Simulation summary

Within r²SCAN shifted to the HSE06 gap, Ir2MnNa2S6 (C2/m, #12) is found to have a calculated onset above band gap of 0.09 eV, an onset of direct absorption at 10 per μm of 1.14 eV, a direct absorption at 589 nm of 14 per μm and an efficiency of an ideal solar cell 0.5 μm thick by direct absorption of 28.1 %. Within r²SCAN shifted to the HSE06 gap, HfMn2Se4 (P4_122, #91) is found to have a calculated onset above band gap of 0.84 eV, an onset of direct absorption at 10 per μm of 2.60 eV, a direct absorption at 589 nm of 2.1 per μm and an efficiency of an ideal solar cell 0.5 μm thick by direct absorption of 17.1 %. Within r²SCAN+rVV10 shifted to the HSE06 gap, SnRbCsTeS2 (C2/m, #12) is found to have a calculated onset above band gap of 0.27 eV, an onset of direct absorption at 10 per μm of 3.42 eV, a direct absorption at 589 nm of 0.00 per μm and an efficiency of an ideal solar cell 0.5 μm thick by direct absorption of 6.1 %. Ba3NS (C2/c, #15) was studied in r²SCAN+rVV10 shifted to the HSE06 gap, where its calculated onset above band gap equals 0.29 eV, its onset of direct absorption at 10 per μm equals 0.69 eV, its direct absorption at 589 nm equals 21 per μm and its efficiency of an ideal solar cell 0.5 μm thick by direct absorption equals 0.8 %. Within r²SCAN+U shifted to the HSE06 gap, PuFeY2O8 (Cmmm, #65) is found to have a calculated onset above band gap of 0.00 eV, an onset of direct absorption at 10 per μm of 2.75 eV, a direct absorption at 589 nm of 0.00 per μm and an efficiency of an ideal solar cell 0.5 μm thick by direct absorption of 8.4 %. BiRbP2S6 (P2_1, #4) was studied in r²SCAN shifted to the HSE06 gap + spin-orbit coupling, where its calculated onset above band gap equals 0.09 eV, its onset of direct absorption at 10 per μm equals 2.72 eV, its direct absorption at 589 nm equals 0.00 per μm and its efficiency of an ideal solar cell 0.5 μm thick by direct absorption equals 11.0 %. Within r²SCAN shifted to the HSE06 gap, GaBa5LiN3F5 (Pnma, #62) is found to have a calculated onset above band gap of 0.25 eV, an onset of direct absorption at 10 per μm of 2.82 eV, a direct absorption at 589 nm of 0.00 per μm and an efficiency of an ideal solar cell 0.5 μm thick by direct absorption of 11.2 %. Ac4SeS5 (Immm, #71) was studied in r²SCAN+rVV10 shifted to the HSE06 gap, where its calculated onset above band gap equals 0.91 eV, its onset of direct absorption at 10 per μm equals 4.23 eV, its direct absorption at 589 nm equals 0.018 per μm and its efficiency of an ideal solar cell 0.5 μm thick by direct absorption equals 5.3 %.